{"compound": "antiperovskite Sc3SnC", "method": "PBEsol", "calculated band-gap energy [eV]": 0.00}
{"compound": "GeSi5N8", "space_group": "I-4", "system": "O substituting for N (next to 1 Ge and 2 Si), 1 in 16", "method": "PBE", "lattice constant a [Å]": 6.574, "cell parameter along the c axis [Å]": 6.684, "mean dopant-site bond length (CN = 3) [Å]": 1.899, "ΔV/V (per-atom volumes) [%]": 1.687}
{"compound": "trinickel disulphide (Ni3S2)", "system": "(10-11)-cut slab, about 8 Å thick, with Cr for the outermost Ni", "method": "r2SCAN", "remark": "doubtful", "mean density of states in a window of roughly ±0.2 eV centred on EF [states/eV per atom]": 0.477, "spin polarisation in the vicinity of the Fermi level [%]": 9.56, "maximum spin magnetic moment on a single atom [μB]": 3.590}
{"compound": "Ti2Cu12AlNi", "space_group": "Fmm2", "method": "MACE-MPA-0 (machine-learned potential)", "transverse sound velocity vt of the polycrystalline aggregate [km/s]": 2.468, "ΘD (elastic) [K]": 355.1}
{"compound": "cubic ordered AlSb0.75P0.25", "space_group": "P-43m, cubic", "method": "PBEsol", "ρ_calc [g/cm³]": 3.921, "average distance from each atom to its closest neighbor [Å]": 2.514, "lattice constant a [Å]": 5.977, "mean Sb–neighbor distance (4 nearest neighbors) [Å]": 2.642}
{"compound": "tetragonal CaPd2P2 (100) surface", "space_group": "I4/mmm, tetragonal", "system": "6.2 Å film", "method": "PBEsol", "electron work function [eV]": 4.08}
{"compound": "γ-YPS (010) surface", "space_group": "P21/c, monoclinic", "system": "10.8 Å film", "method": "PBEsol", "IP [eV]": 6.51}
{"compound": "TlGaSSe", "system": "neutral S-on-Se antisite in a sheet, 36-atom cell, from the pure elements", "method": "SCAN", "remark": "doubtful: it includes the strain energy of another functional's geometry", "formation enthalpy [eV]": -0.08}
{"compound": "trigonal In3P2Sb (11-20) surface", "space_group": "P3m1, trigonal", "system": "6.5 Å film", "method": "HSE06", "calculated minimum direct band gap [eV]": 1.126}
{"compound": "trigonal ordered AlP0.5As0.5", "space_group": "P3m1, trigonal", "system": "neutral arsenic vacancy (VAs), 36-atom cell, from the pure elements", "method": "PBE", "formation enthalpy [eV]": 3.85}
{"compound": "rhombohedral ordered Sc0.75In0.25N", "space_group": "R-3m, rhombohedral", "method": "PBE", "enthalpy of formation [eV atom⁻¹]": -1.33}
{"compound": "columbium carbide (NbC)", "system": "(110)-cut slab, about 13 Å thick, with V for the outermost Nb", "method": "PBE", "electron work function [eV]": 4.26}
{"compound": "rhombohedral ordered InP0.25As0.25Sb0.5", "space_group": "R3m, rhombohedral", "system": "neutral phosphorus-on-antimony antisite defect (PSb) (site 2 of 2), 32-atom cell", "method": "PBEsol", "mean outward NN displacement Δr around the defect [Å]": -0.184, "largest displacement of a host atom [Å]": 0.204}
{"compound": "hcp nickel", "method": "LDA", "magnetization M [Bohr magnetons per atom]": 0.62, "observed": "Ni (Fm-3m): saturation moment per atom 0.6 μB (bulk value)"}
{"compound": "IrPtSi2", "space_group": "P21/m", "system": "(001) surface, 12.2 Å film", "method": "MACE-MPA-0 (machine-learned potential)", "surface formation energy [J/m²]": 1.66}
{"compound": "tetragonal La2Y2Sc3AlO12", "space_group": "P-4, tetragonal", "method": "MACE-MPA-0 (machine-learned potential)", "highest Gamma-point phonon wavenumber of the calculated cell [cm-1]": 797.7}
{"compound": "monoclinic ordered Sn1.5Si1.5N4", "space_group": "Pm, monoclinic", "system": "neutral silicon-on-tin antisite defect (SiSn) (site 2 of 3), 28-atom cell, from the pure elements", "method": "PBEsol", "formation enthalpy [eV]": -3.86}
{"compound": "trigonal PtHgIn", "space_group": "P3m1, trigonal", "method": "r2SCAN", "mean density of states in a window of roughly ±0.4 eV centred on EF [states/eV per atom]": 0.353}
{"compound": "rhombohedral MoAsI", "space_group": "R3m, rhombohedral", "system": "two-dimensional structure, 1 layer", "method": "LDA", "remark": "doubtful: it includes the strain energy of another functional's geometry", "enthalpy of formation [eV atom⁻¹]": 0.09}
{"compound": "η-Hf3N2", "space_group": "R-3m, rhombohedral", "system": "neutral nitrogen vacancy (VN), 35-atom cell", "method": "r2SCAN", "mean density of states in a window of roughly ±0.4 eV centred on EF [states/eV per atom]": 0.345}
{"compound": "tetragonal LaNiBN (001) surface", "space_group": "P4/nmm, tetragonal", "system": "14.9 Å film", "method": "RPBE", "remark": "doubtful: it includes the strain energy of another functional's geometry", "surface formation energy [J/m²]": 0.63}
{"compound": "orthorhombic lutetium sesquiselenide (Lu2Se3)", "space_group": "Immm, orthorhombic", "system": "(010) face, 11.0 Å film", "method": "r2SCAN", "IP [eV]": 5.84}
{"compound": "monoclinic ordered Sn0.5Ge0.5SSe", "space_group": "C2/m, monoclinic", "system": "two-dimensional structure, 1 layer", "method": "r2SCAN+D3(BJ)", "enthalpy of formation [eV atom⁻¹]": -0.27}
{"compound": "monoclinic Au5Ag (110) surface", "space_group": "C2/m, monoclinic", "system": "10.9 Å film", "method": "r2SCAN", "remark": "doubtful: it includes the strain energy of another functional's geometry", "surface formation energy [J/m²]": 1.12}